DFT results

[r²SCAN] Sn4Ge7C [P3m1]: bulk modulus K = 59 GPa